r2SCAN+rVV10 predicts that an I4/mmm WSi2(001)/Fm-3m LuN(100) stack has a shortest distance across of 1.84 Å and an interface dipole of 2.09 eV.